Simulation summary

HSE06 gives Al5BiAs2Se3 (space group Pmm2) a ΔH_mix relative to Al5As3Se3 (Pmm2) and Al5Bi3Se3 (Pmm2) of 19.03 meV/atom.